DFT results

## stannite ZnCu2GeS4 (I-42m)
PBEsol results
ΔE vs. I-4 order: 4.200 meV atom⁻¹

## CuHg2GaS4 (Ama2)
r2SCAN results
ΔE vs. I-4 order: 15.36 meV atom⁻¹

## AgLiIn2Te4 (Fmm2)
revM06 results
remark: doubtful: it includes the strain energy of another functional's geometry
ΔE vs. I-4 order: 10.80 meV atom⁻¹

## SnCu2SiP4 (Ama2)
r2SCAN results
ΔE vs. I-4 order: 9.786 meV atom⁻¹

## MgHgSi2As4 (Aem2)
PBEsol results
ΔE vs. I-4 order: 36.78 meV atom⁻¹

## Zn2HgCdS4 (Ama2)
PBEsol+D3(BJ) results
remark: doubtful: it includes the strain energy of another functional's geometry
ΔE vs. I-4 order: 14.98 meV atom⁻¹

## Cd2GeSe4 (Fmm2)
PET-OMAD-S (machine-learned potential) results
ΔE vs. I-4 order: 14.04 meV atom⁻¹

## LiGaSnSe4 (Ama2)
LDA results
remark: doubtful: it includes the strain energy of another functional's geometry
ΔE vs. I-4 order: 65.44 meV atom⁻¹

## HgBeGe2P4 (Fmm2)
r2SCAN results
ΔE vs. I-4 order: 8.903 meV atom⁻¹

## SnGe2C4Si (Aem2)
r2SCAN results
ΔE vs. I-4 order: 5.543 meV atom⁻¹

## InCu2BSe4 (Ama2)
r2SCAN results
ΔE vs. I-4 order: 39.25 meV atom⁻¹

## GaTlLi2Se4 (Fmm2)
OFR2 results
remark: doubtful: it includes the strain energy of another functional's geometry
ΔE vs. I-4 order: 5.488 meV atom⁻¹